First-principles data

Crystal & Space group & Case & Method & Result \\
\hline
GeSi2O6 & No. 5 & substitutional N impurity at the O site (N(O)) (site 3 of 3), 2.78% N substitution & PBE & lattice constant a 8.813 Å; lattice parameter b 5.010 Å; lattice constant c 5.578 Å; average nearest-neighbor distance at the 2-coordinate dopant site 1.780 Å; ΔV_atom/V_atom 0.397 % \\
AlIn3N4 & No. 215 & - & r2SCAN & lattice constant a 4.834 Å \\